First-principles data

Within r2SCAN, the (010) surface of Al4PAs3 (space group Cm) (6.0 Å film) is found to have an E_surf of 0.87 J m⁻².